Simulation summary

Zr6CoAl2 (#189) / DFT-r2SCAN / modulus of elasticity in shear: 58 GPa / elastic modulus: 148 GPa